Computed values

When a selenium dopant on an indium site in In₂Si₂O₇ (#12) (1/6 substitution) is calculated with hybrid DFT (HSE06), the theoretical gap between filled and empty levels is 2.120 eV, the net spin moment of the cell is 1 μB and the largest spin moment on one atom is 0.372 μB.
When V substituting for Si in Bi4Si3O12 (I-43d) (1 in 6) is calculated with DD-RSH-CAM, the theoretical gap between filled and empty levels is 5.597 eV, the net spin moment of the cell is 1 μB and the largest spin moment on one atom is 0.974 μB.
When Sn substituting for Ti in ZrTi2H4 (Fd-3m) (1 in 16) is calculated with vdW-DF3-opt1, the theoretical gap between filled and empty levels is 0.000 eV.
When Bi₁₆Se₁₁Cl (#160) is calculated with HSE06+D3(BJ), the theoretical gap between filled and empty levels is 0.000 eV.
We ran hybrid DFT (HSE06) on neutral antisite selenium on the silver sublattice in AgSeF₅ (#9) (28 atoms/cell) and found that its theoretical gap between filled and empty levels is 2.804 eV, its net spin moment of the cell is 3 μB and its largest spin moment on one atom is 2.006 μB.
When a tungsten dopant on a gallium site in β-GaSe (1/16 substitution) is calculated with rVV10 (remark: doubtful: the moment doesn't fit the electron count, so bands are partly filled on this k-mesh), the theoretical gap between filled and empty levels is 0.000 eV.
When ZnHg₃Se₂Te₂ (#6) is calculated with hybrid DFT (HSE06), the theoretical gap between filled and empty levels is 0.016 eV.
When Ge substituting for P (site 3 of 8) in In2GaAlP4 (Pm) (1 in 16) is calculated with hybrid DFT (HSE06), the theoretical gap between filled and empty levels is 0.000 eV.
When Fe substituting for Si in akimotoite (MgSiO3) (R-3) (1 in 14) is calculated with DD-RSH-CAM, the theoretical gap between filled and empty levels is 5.490 eV, the net spin moment of the cell is 2 μB and the largest spin moment on one atom is 2.446 μB.
We ran LC-ωPBE on a tellurium dopant on a bromine site (next to 2 K, 3 Rb and 1 Tl) in TlKRb₂Br₄ (#10) (1/16 substitution) and found that its theoretical gap between filled and empty levels is 6.430 eV, its net spin moment of the cell is 1 μB and its largest spin moment on one atom is 0.546 μB.
When a sodium dopant on a cadmium site in stannite SnCdCu₂S₄ (#121) (1/4 substitution) is calculated with SG4, the theoretical gap between filled and empty levels is 0.000 eV.
We ran WC on a rhodium dopant on a tungsten site in tetragonal WO₃ (#130) (1/8 substitution) (remark: doubtful: the moment doesn't fit the electron count, so bands are partly filled on this k-mesh) and found that its theoretical gap between filled and empty levels is 0.000 eV.
When a gallium dopant on a palladium site in SnPdSe₃ (#12) (1/6 substitution) is calculated with CAM-B3LYP, the theoretical gap between filled and empty levels is 3.194 eV, the net spin moment of the cell is 1 μB and the largest spin moment on one atom is 0.237 μB.
When a cadmium dopant on a hafnium site in zircon-type HfSiO₄ (1/6 substitution) is calculated with DFT (PBEsol), the theoretical gap between filled and empty levels is 0.000 eV.
When Sn substituting for Sb in In3AlP2Sb2 (Cmm2) (1 in 8) is calculated with hybrid DFT (HSE06) (remark: doubtful: the cell isn't fully relaxed), the theoretical gap between filled and empty levels is 0.000 eV.
We ran hybrid DFT (HSE06) on a neutral As-on-N antisite in In4NP2As (Pm) (32-atom cell) and found that its theoretical gap between filled and empty levels is 0.035 eV.
When an indium dopant on a bismuth site (site 2 of 3) in Bi₃Te₂Se (#164) (1/18 substitution) is calculated with DFT (LDA), the theoretical gap between filled and empty levels is 0.000 eV.
We ran DFT (r2SCAN) on a neutral native niobium interstitial in Nb₂BaLi₂O₇ (#139) (24 atoms/cell) and found that its theoretical gap between filled and empty levels is 0.000 eV.
We ran r2SCAN+D3(BJ)-ATM+SOC on a lutetium dopant on a ruthenium site in B20 RuSi (1/16 substitution) and found that its theoretical gap between filled and empty levels is 0.000 eV.
We ran DFT (r2SCAN) on Sb substituting for S (next to 1 S) in BaPd2S4 (P21/m) (1 in 16) and found that its theoretical gap between filled and empty levels is 0.087 eV.
When a germanium dopant on an aluminum site (site 2 of 2) in AlInSb₂ (#160) (1/8 substitution) is calculated with r2SCAN+rVV10, the theoretical gap between filled and empty levels is 0.000 eV.
When a neutral native nitrogen interstitial in Mg₂SrN₂ (#99) (30 atoms/cell) is calculated with DFT (PBEsol), the theoretical gap between filled and empty levels is 0.366 eV.
We ran hybrid DFT (HSE06) on N substituting for S (site 1 of 5) in Cd2Zn5S5Te2 (R3m) (1 in 15) and found that its theoretical gap between filled and empty levels is 0.000 eV.
We ran r2SCAN+D3(BJ)-ATM on neutral copper in an interstitial position in Zn₇HgS₄Te₄ (#156) (48 atoms/cell) and found that its theoretical gap between filled and empty levels is 0.000 eV.